DFT results

harmonic transition-state theory on optB88-vdW//rev-vdW-DF2 predicts that the Al(CH3)3Cl + NiCl → Al(CH3)2Cl + Ni(CH3)Cl reaction with all species adsorbed on Al-terminated NiAl(100) (remark: the same calculation in rev-vdW-DF2 missed its lab check on barriers; a bond is so stretched that an adsorbate may be little more than its pieces; the saddle has no imaginary mode on a rigid slab; close to its periodic image, so may depend on the cell's size) has a log10 of the forward rate constant in s⁻¹ at 200 °C, per site at unit coverages of 6.3, a log10 of the forward rate constant in s⁻¹ at 300 °C, per site at unit coverages of 7.5 and a log10 of the forward rate constant in s⁻¹ at 400 °C, per site at unit coverages of 8.3.

PBEsol on HSE06 geometries predicts that Ge on Al's site next to Zn on Al's site in alpha-Al2O3 (space group R-3c) (charge -1, spin 1/2, about C3 symmetry, nucleus: Al with 6 O at 1.85 to 2.00 Å, 3.56 Å from the atom with the most spin, mean of 3 alike) (remark: this charge is never the stable one) has a quadrupole coupling constant C_Q(²⁷Al) of -3.79 MHz and a Voronoi atomic spin population ρ of 0.002 electrons.

r2SCAN on HSE06 geometries gives La on Hf's site next to a vacancy of O in HfSiO4 (space group I41/amd) (charge -2, spin 1/2, about Cs symmetry, nucleus: Si with 3 O at 1.70 to 1.72 Å, 2.99 Å from the atom with the most spin) (remark: the isotropic part lacks core polarization) a ²⁹Si isotropic hf coupling (A_xx + A_yy + A_zz)/3 of -67.6 MHz and a silicon-29 dipolar hyperfine coupling constant (A∥ − A_iso)/2 of -12.5 MHz.

DFT-HSE06 predicts that a Ge dangling bond (backed by two Si and one Ge) with added NH2 near the interface of SiO2 on relaxed Si0.25Ge0.75(001) (1.4 Å from interface 1 on the Si0.25Ge0.75 side) (remark: one site in one model; shallow levels aren't counted; a lower structure may be missing; the passivant also bonds to other atoms; its depth differs with its charge) has a charge state stable throughout the band gap of Si0.25Ge0.75 of 0.00 e.

PBEsol on r2SCAN geometries gives Ag_W substitutional defect in amorphous WN (averaged over sites) (remark: not checked against measurements; a learned potential made the glass; only 1 site gave a value; sites were chosen for an easy hop of the host's atom) an activation energy offset from tungsten self-diffusion by vacancy hopping (migration energy difference minus vacancy binding energy) of -1.24 eV.

ωB97M-V/SMD//B3LYP-D4 gives the cleavage by two HF of the Si–O bond of Si(NH2)3–OSiH3, a silicon oxynitride cluster, in aqueous medium (associative mechanism, 3 additional explicit waters, preformed etchant complex at 1 mol/L) (remark: this method missed its lab check; probably overstates the barrier, as another protonated group would leave first) a gas-phase electronic contribution to the activation free energy at 25 °C of 54.5 kJ mol⁻¹, an implicit-solvent correction to the activation free energy at 25 °C of 28.6 kJ mol⁻¹, a zero-point component ΔE_ZPE of the Gibbs activation energy at 25 °C of -6.4 kJ mol⁻¹, a thermal enthalpy contribution to ΔG‡ at 25 °C of -0.5 kJ mol⁻¹ and an entropic contribution (−TΔS‡) to the Gibbs free energy of activation at 25 °C of -0.3 kJ mol⁻¹.

r2SCAN+rVV10 with PBEsol's Born charges and ε∞ predicts that perovskite-phase BaZrO3 with 1 indium and 1 tantalum co-substituted for zirconium in every 8 formula units (lowest-energy ordering found, zero-stress cell, space group P-1, pseudocubic lattice parameters a ≤ b ≤ c, single domain at 0 K under fixed strain) (remark: this method missed its lab check; its symmetry isn't settled) has a min. principal dielectric constant (static) of 43.5, an intermediate principal static dielectric constant of 52.9 and a maximum static dielectric eigenvalue ε_max of 53.7.

DFT-PBEsol predicts that the band of the wag of CH2 bonded to C and N (mixed with the twist of CH2 bonded to C and N; 2 modes per cell) at the reacting site after the step O-SiMe3* + SiH2(NEt2)2 → O-SiH2(NEt2)* + SiMe3(NEt2) (earlier: SiMe3(NMe2) binds at O-H and loses NMe2 as HNMe2) on α-cristobalite SiO2(101) with 4.9 single silanols per nm² (1.6 nm² cell) (remark: such values missed their lab check in r2SCAN+rVV10; the product may have lower forms) has an intensity-weighted mean harmonic frequency of 1306 cm^-1.

r2SCAN on PBEsol geometries gives zirconium atoms randomly occupying silicon lattice sites in orthorhombic nickel monosilicide (NiSi) (space group Pnma, No. 62) (defect-to-lattice-site ratio 12.0:100, corresponding to 24% of the silicon positions) (remark: the lattice partly rebuilt itself on relaxing; a cell changed shape, which a film might not allow; not fully relaxed) an approximate Ni share of the projected DOS at the Fermi level of 73 %, an approximate Si share of the projected DOS at the Fermi level of 10 % and an approximate Zr share of the projected DOS at the Fermi level of 18 %.

HSE06 ΔSCF on r2SCAN geometries gives the (Sc_Zr + Sc_Zr) complex in monoclinic zirconium(IV) oxide (charge 0, atom: Sc with 7 O at 2.08 to 2.25 Å, part of the defect) (remark: such values missed their lab check, which had only other elements) a Sc 2p core-level binding energy shift relative to substitutional Sc on the Zr site in charge state -1 of 0.24 eV.

PBEsol at r2SCAN's lattice predicts that the (N_i + N_i) complex in w-aluminium nitride (charge -1, C1 symmetry, local vibrational mode: the highest of 3 found about its light atoms, mainly a stretch of N-N) (remark: the defect has a further local mode, which wasn't calculated) has a harmonic vibrational wavenumber of 1275 cm^-1.

DFT-HSE06 gives P vacancy near the pseudomorphic In0.5Ga0.5P/GaAs(001) interface (3.5 Å from interface 1 on the In0.5Ga0.5P side, at a site with 2 Ga and 2 In nearest neighbours) (remark: one site in one model) a net spin magnetic moment in charge state 0 of 1 μ_B, a shortest In-In distance across the vacancy in charge state 0 of 3.00 angstrom and a max. Hirshfeld spin per atom (Ga, q = 0) of 0.36 μ_B.

PBE0-D3(BJ)//ωB97X-D3(BJ) predicts that the gas-phase dissociative ionization e⁻ + VH(NHMe)3 → VH(NHMe)2 + NHMe⁺ (rearranged) + 2 e⁻ (remark: not checked against measurements) has a thermochemical onset at 0 K of 9.11 eV.

RPBE on rescaled r2SCAN geometries predicts that a free-standing 0.68 nm thick (11-20) film of Ru (space group P63/mmc) (5 atomic layers, with 5 F atoms/nm² adsorbed in an ordered layer on the top face, 300 K, current along [0001]) (remark: not checked against measurements; functionals differ widely on its moments) has a width-normalised ballistic conductance for a chemical potential shift of -0.2 eV of 8.66 G₀/nm, a width-normalised ballistic conductance for a chemical potential shift of -0.1 eV of 8.23 G₀/nm, a width-normalised ballistic conductance for a chemical potential shift of +0.1 eV of 7.92 G₀/nm and a width-normalised ballistic conductance for a chemical potential shift of +0.2 eV of 8.35 G₀/nm.

HSE06-D3(BJ)//r2SCAN+rVV10 gives the etch step (*Ge)GeH3 + *Ge-H → *Ge + *Ge + GeH4(g) (GeH4 leaving, with a neighbour's H; once the site has reacted with 2 H2) on H-covered Si0.5Ge0.5(100) surface (2×1, 1 H on each dimer atom) (cell area 1.22 nm²) (remark: not checked against measurements; may include the relief of strain in an etched pit; one random arrangement of the alloy) an energy change to the adsorbed products prior to desorption of 1.23 eV.

optB88-vdW on rev-vdW-DF2 geometries gives an ordered monolayer of the carboxylic acid C5H10O2 (R-COOH → RCOO* + ½ H2, R = butyl) on clean TiC(100) (3.57 molecules/nm², 1 per cell) (remark: not checked against measurements; noisy by about 0.05 eV) a φ (uncoated substrate) of 4.70 eV.